Formula; Symmetry; Case; Functional; Remark; Result
Nb-Pt-Au compound Nb6PtAu; Pm-3, No. 200; -; PBE+SOC; -; N(E) within ~0.2 eV of E_F 1.200 states/eV per atom
FeCa2O3Cl; -; 2D form, under an in-plane biaxial strain of +2%; PBE; doubtful; "N(E) within ~0.2 eV of E_F 0.277 states/eV per atom; spin polarization near E_F -65.31 %; strain-induced change in total energy 6.695 meV per atom"
Ir-Pt compound IrPt; P4/mmm, No. 123; -; WC; -; "N(E) within ~0.2 eV of E_F 1.362 states/eV per atom; average Fermi velocity 4.582 10⁵ m/s"
CuCo; P3m1; -; LDA; -; "N(E) within ~0.2 eV of E_F 0.629 states/eV per atom; average Fermi velocity 4.166 10⁵ m/s; spin polarization near E_F -44.74 %; highest spin moment of any atom 1.623 μ_B"
Ag-Cu-Au-In compound Ag4CuAuIn2; Pmm2, No. 25; -; PBE; -; N(E) within ~0.2 eV of E_F 0.318 states/eV per atom
Pd-Ni compound PdNi3; P4/mmm, No. 123; -; r2SCAN; -; "N(E) within ~0.2 eV of E_F 1.343 states/eV per atom; spin polarization near E_F -75.41 %; highest spin moment of any atom 0.919 μ_B"
lanthanum cobalt tin oxide La2CoSnO6; P4/mmm, No. 123; pressure: 9 GPa; vdW-DF-C09; doubtful: the k-mesh, or the interpolation on it, may be too coarse; "N(E) within ~0.2 eV of E_F 0.169 states/eV per atom; spin polarization near E_F -20.92 %"
Mg-Ce-La compound Mg2CeLa; Fm-3m, No. 225; -; PBEsol; doubtful; "N(E) within ~0.2 eV of E_F 2.603 states/eV per atom; spin polarization near E_F 58.41 %"
niobium tungsten oxide NbWO4; Cmmm, No. 65; -; AM05; doubtful: the average over energy may be far from the value at the Fermi level itself, and can even change the other way; N(E) within ~0.2 eV of E_F 0.479 states/eV per atom
In2PSb; R3m, No. 160; +1.5% [0001] uniaxial strain; LDA; -; N(E) within ~0.2 eV of E_F 0.064 states/eV per atom
cadmium tin antimonide CdSnSb2; R3m, No. 160; -; LDA; -; "N(E) within ~0.2 eV of E_F 0.212 states/eV per atom; average Fermi velocity 4.812 10⁵ m/s"
Au-Cu-Sn compound Au3CuSn4; P2/m, No. 10; -1% [001] uniaxial strain; LDA; -; "N(E) within ~0.2 eV of E_F 0.320 states/eV per atom; strain-induced change in total energy 0.366 meV per atom; applied uniaxial stress (σ > 0 for tension) -0.691 GPa"
Rh-Cu compound RhCu; R-3m, No. 166; -; PBE; -; "N(E) within ~0.2 eV of E_F 1.407 states/eV per atom; average Fermi velocity 3.268 10⁵ m/s; total energy with respect to the Pmma structure -49.66 meV per atom"
Ir-Co-Ni compound Ir2Co5Ni; C2/m, No. 12; -; LDA; -; "N(E) within ~0.2 eV of E_F 1.405 states/eV per atom; spin polarization near E_F -14.73 %; highest spin moment of any atom 1.594 μ_B"
rock salt cadmium(II) telluride; -; -1.5% [110] uniaxial strain; PBEsol; -; "N(E) within ~0.2 eV of E_F 0.433 states/eV per atom; average Fermi velocity 5.812 10⁵ m/s; strain-induced change in total energy 0.949 meV per atom; applied uniaxial stress (σ > 0 for tension) -0.749 GPa"
lutetium sulfide LuS2; P4/nmm, No. 129; -; r2SCAN; -; N(E) within ~0.2 eV of E_F 0.127 states/eV per atom